DFT results

r2SCAN+rVV10 run on CrSrC (space group P4/nmm) finished: formation energy from the elements = 0.03 eV per atom
r2SCAN+rVV10 run on SmPrCs₂Se₄ (space group P2/m) finished: formation energy from the elements = -2.03 eV per atom
r2SCAN+rVV10 run on C₄H₃O₂N₂I (space group P2₁) finished: formation energy from the elements = -0.38 eV per atom
r2SCAN+U run on AlMnLiO₄ (space group Imma) finished: formation energy from the elements = -2.58 eV per atom